DFT results

Crystal, Case, Method, Remark, Stable charge with the Fermi level at the VBM of amorphous In2O3 [e], Stable charge with the Fermi level at the CBM of amorphous In2O3 [e]
In-site Zn with added H close to the a-HfO2/a-In2O3 interface, at a depth of 3.1 Å in amorphous In2O3 from interface 1, TASK, one site in one model; shallow levels aren't counted; its depth differs with its charge, 2, 0.00